RPA@r2SCAN predicts that HfFeCoGa (space group F-43m) has a formation enthalpy of -0.39 eV/atom.
optB88-vdW predicts that W2RhNi (space group Pmm2) has a DOS within ~0.2 eV of EF of 0.697 states/eV per atom and a Fermi velocity averaged over the Fermi surface of 4.265 10⁵ m/s.